First-principles data

According to r2SCAN meta-GGA, a (110) slab of BTaW2 (space group I41/amd) has a surface energy γ of 3.46 J m⁻².

According to DFT (PBEsol), a (100) slab of I5SbSc4 (space group C2/m) has a surface energy γ of 0.14 J m⁻².